Simulation summary

Compound	Space group	Case	Theory	Calculated electronic band gap [eV]	experiment
zinc-blende GaN	F-43m	-	DFT-LDA	1.94	band gap = 3.3 eV (zincblende, 0 K, direct)
ordered Ge0.5Si0.5O2	P21	-	DFT (PBEsol)	4.13	-
α-AlF3	R-3c	-	r2SCAN meta-GGA	8.80	band gap = 11.0 eV (approximate value)
KAgGeF6	F-43m	in the KAgSiF6 lattice	PBE0@PBE	4.92	-